Computed values

1. amorphous 2:3:1 indium-gallium-zinc oxide, O atom (bonded to 3 Ga; 3.35 Å from the defect) at an O vacancy holding two H (charge 0; as two H on metals; the missing O was bonded to 2 In, 1 Ga and 1 Zn; nearest metals In at 1.8 Å, Ga at 2.1 Å, Zn at 2.4 Å, In at 2.4 Å and In at 3.4 Å): DFT-r2SCAN (remark: not checked against measurements; a learned potential made the glass; with the core hole its sign may differ) initial-state O 1s binding-energy shift (relative to its element's mean in the defect-free film) 0.28 eV, initial-state O 1s binding-energy shift (relative to the same atom without the defect) -0.04 eV
2. aqueous Si–N cleavage of the Si(NHSiH3)F2-NHSiH3 cluster model of SiN_x with water as the reactant and H3PO4 as the promoter, associative attack at 1 molar etchant, with 3 more water molecules included explicitly: ωB97M-V/SMD//B3LYP-D4 (remark: this method missed its lab check; ωB97M-V's Si-N barriers are far below those from measured etch rates) gas-phase electronic part of the Gibbs energy barrier at 25 °C 107.1 kJ/mol, continuum solvation part of the Gibbs energy barrier at 25 °C -41.1 kJ/mol, zero-point part of the Gibbs energy barrier at 25 °C 0.1 kJ/mol, thermal enthalpy part of the Gibbs energy barrier at 25 °C -0.1 kJ/mol, entropic (-TΔS) part of the Gibbs energy barrier at 25 °C -1.9 kJ/mol